Computed values

Task: estimate the DFT-r2SCAN result for MnW8 (I4/mmm).
Answer: real dielectric function ε_1(633 nm) -1.6 and Im(ε) at 633 nm 24